DFT results

When atomic H on the stepped Mo(321) surface (1.8 H atoms/nm², most stable site) is calculated with rev-vdW-DF2, the largest atomic displacement in the host lattice is 0.08 Å and the E_strain(host) is 0.05 eV.
We ran rev-vdW-DF2 on interstitially dissolved S in the subsurface region of NiSi(111) terminated by Ni and Si (axes b < a < c, 1.3 S atoms/nm², most stable site 2.15 to 4.3 Å deep) (remark: a host atom moved far off its site; metastable, as a structure with a displaced host atom lies over 1 eV lower) and found that its largest atomic displacement in the host lattice is 1.37 Å and its E_strain(host) is 3.71 eV.